TiSn₃S₆Se₂ (R3̄m, No. 166) by r²SCAN+rVV10 → average electron effective mass 0.51 m₀
YbBr₂ (P3̄m1, No. 164) by LDA → average electron effective mass 0.28 m₀
MgCd3SSe3 (P3m1), -1.5% biaxial strain in the (0001) plane by r2SCAN → average electron effective mass 0.15 m₀
Mg2CdZnS4 (Cm) by rVV10 → average electron effective mass 0.19 m₀
C₁₆H₁₀HgN₄S₄ (C2, No. 5), (001) in-plane biaxial strain of -2.4%, no out-of-plane cell relaxation by rVV10 (remark: doubtful) → average electron effective mass 0.53 m₀
Cd₂SSe (P3m1, No. 156), +3.38% [112̄0]/[11̄00] shear strain by r2SCAN → average electron effective mass 0.12 m₀
Ca₂AsI (P3m1, No. 156), +1.12% [0001]/[11̄00] shear strain by LDA (remark: doubtful) → average electron effective mass 0.66 m₀
MgCu₂SiSe₄ (Pmn2₁, No. 31), -1% strain applied along the [010] axis by PBEsol → average electron effective mass 0.12 m₀